DFT results

| Crystal | Space group | Theory | Average volume per atom [Å3/atom] |
|---|---|---|---|
| monoclinic Ba-Cu-Ga compound Ba2CuGa | Cm, #8 | r2SCAN+rVV10 | 37.3 |